First-principles data

Within HSEsol, Nb2H (C2/m, No. 12) is found to have a calculated electronic band gap of 0.00 eV. Ag2CuSn (Pmmm, No. 47) was studied in BEEF-vdW, where its cell volume per atom equals 18.5 Å³ per atom.